{"compound": "RbLi4AlO4", "space_group": "I-4", "method": "a learned potential, on a structure that the potential relaxed and DFT didn't", "MLIP-relaxed volume (no DFT relaxation) [Å³/atom]": 11.22, "MLIP formation energy (MLIP-relaxed structure, no DFT relaxation) [eV per atom]": -2.328, "MLP-predicted formation energy with respect to competing phases for a structure relaxed by the MLP only, without DFT [meV per atom]": 95}
{"compound": "Li2EuSiO4", "space_group": "I-42m", "method": "PBEsol", "PBEsol energy gap between non-f states at the valency found in the Hubbard-I limit [eV]": 5.0}
{"compound": "LaAc3Fe4O12", "space_group": "R32", "method": "r2SCAN+U", "V/N [Å³/atom]": 12.6}
{"compound": "La4N2Se3", "space_group": "C2/m", "method": "PBE", "enthalpy of formation [eV per atom]": -1.84}
{"compound": "antifluorite K2Po", "method": "DD-r2SCANH with spin-orbit coupling", "bandgap difference (lowest direct − fundamental, DD-r2SCANH) [eV]": 0.04}
{"compound": "Ra2MnCl6", "space_group": "P-3m1", "method": "r2SCAN+U", "enthalpy of formation [eV per atom]": -2.45}
{"compound": "Zr2Os2Rh3B4", "space_group": "Fmmm", "method": "r²SCAN", "net spin moment [μB/atom]": 0.00}
{"compound": "LaZrSb", "space_group": "P4/nmm", "method": "r2SCAN+rVV10", "bulk modulus [GPa]": 76}